Computed values

Compound; Symmetry; Case; Functional; Result
MgO; Fm-3m; B on Mg's site next to F on O's site, charge +2, Cs symmetry; RPBE at r2SCAN's lattice; "mean distance from B to 3 O neighbours (for the defect's B) 1.415 Å; mean distance from F to 3 Mg neighbours (for the defect's F) 2.121 Å"
HfSiO₄ (hafnium silicate); I4₁/amd; complex of a boron-on-silicon substitution and a vacancy on the oxygen sublattice, charge state +1, Cs symmetry; DFT (r2SCAN); "mean distance from B to 3 O neighbours (for the defect's B) 1.388 Å; net spin moment 0 μB"